Computed values

1. an O vacancy with added N near the interface of amorphous Al2O3 on amorphous InGaZn4O7, 0.2 Å into the amorphous InGaZn4O7 from interface 2: DFT-HSE06 (remark: one site in one model; a metastable level; the glass itself may hold the carrier; includes a wider rearrangement of the stack; this method missed its lab check) (+3/+2) charge transition level above the a-InGaZn4O7 VBM 1.92 eV